| Crystal | Symmetry | System | Method | Remark | Result |
|---|---|---|---|---|---|
| Ag8AlRh7S16 | C2/m | - | r2SCANh | - | calculated band gap with spin-orbit coupling 1.78 eV; density 5.72 g/cm³; energy above competing phases -1 meV/atom |
| triclinic Ba₄Sr₂Y₃Sb₃O₁₈ | #1 | - | DD-r2SCANH with spin-orbit coupling | - | calculated band gap 7.01 eV |
| Pb7Bi4Se13 | C2/m | - | r2SCAN+rVV10 | - | bulk modulus 45 GPa |
| tetragonal Ce₂Pt₃ZnSi₄ | #115 | - | r2SCAN meta-GGA | - | largest atomic moment 0.85 μB; magnetisation 0.00 T; size of the spin polarisation at Fermi level 0.00 %; lead of parallel spins over the best other order -17 meV per magnetic atom |
| lizardite-1T (Mg₃Si₂O₅(OH)₄) | - | - | r2SCAN+rVV10 | - | depth of the self-trapped hole's level 2.33 eV; hole self-trapping energy 0.929 eV |
| tetragonal BiSc₂O₂ | #139 | - | r2SCAN meta-GGA | - | surface energy of the lowest termination of the easiest face 0.54 J/m²; work function of the lowest termination of the easiest face 4.81 eV |
| rock salt silver(I) fluoride | - | neutral Ag vacancy defect, Ag-rich limit | r2SCAN+rVV10 | - | formation energy 0.87 eV |
| rhombohedral Zr₂MnFe₃ | #166 | (02-21) face | r2SCAN meta-GGA | - | work function 3.79 eV |
| orthorhombic Fe₁₄CoGe | #65 | - | r2SCAN meta-GGA | - | bulk modulus 174 GPa |
| alpha-PbO2-type zinc fluoride | - | (121) face | r2SCAN+rVV10 | - | surface energy 0.85 J/m² |
| orthorhombic KGe₃As₃ | #62 | - | HSE06 hybrid DFT | - | calculated least direct gap 1.27 eV; calculated band gap with spin-orbit coupling 1.11 eV |
| monoclinic Ag₃TeS | #14 | - | HSE06 hybrid DFT | - | calculated band gap 0.86 eV |
| orthorhombic ordered Hg₀.₆Cd₀.₄ | #43 | - | r2SCAN+rVV10 | - | net magnetic moment 0.00 μB per atom |
| tetragonal Fe₂Ni₃ | #139 | - | r2SCAN+rVV10 | - | volume 10.9 Å³ per atom |
| rhombohedral GaAsTe₂ | #166 | - | r2SCAN+rVV10 | - | net magnetic moment 0.00 μB per atom |
| tetragonal ordered Ba₀.₇₅Ca₀.₂₅TiO₃ | #107 | - | r2SCAN+rVV10 | - | volume 12.6 Å³ per atom |
| rhombohedral Li₂Pd₃Sn₂ | #160 | (11-20) face, slab: large | RPBE | - | adsorption energy of O by RPBE 0.43 eV; adsorption energy of OH by RPBE -0.46 eV; adsorption energy of O less that of OH by RPBE 0.89 eV |
| tetragonal Ti₂Ta₃Mo₄ | #139 | (001) face | DFT-LDA | - | surface energy 2.84 J/m² |
| orthorhombic Cd₃Te₂S | #44 | - | r2SCAN+rVV10 | - | net magnetic moment 0.00 μB per atom |
| rhombohedral Y₂AgTe | #166 | - | r2SCAN+rVV10 | - | density 6.17 g/cm³; energy above competing phases 100 meV/atom; cohesive energy 4.43 eV/atom; states at Fermi level 0.75 per eV per atom |
| CuRhSnS4 | Imma | - | r2SCAN+rVV10 | - | shear modulus 48 GPa; Young's modulus 125 GPa |
| tetragonal Mg₂Rh₄GaGe | #123 | (112) face | RPBE | on (112), O next to Mg, H to Rh | barrier to splitting gaseous H2O in RPBE 0.20 eV; barrier to splitting adsorbed H2O in RPBE 0.63 eV; transition-state energy for splitting H2O in RPBE 0.20 eV |
| cubic NbGe | #198 | - | DFT (PBEsol) | - | volume 16.6 Å³ per atom |
| tetragonal ordered Mg₀.₈Cd₀.₂Te | #82 | - | r2SCAN meta-GGA | - | electronic permittivity by r2SCAN 5.35 |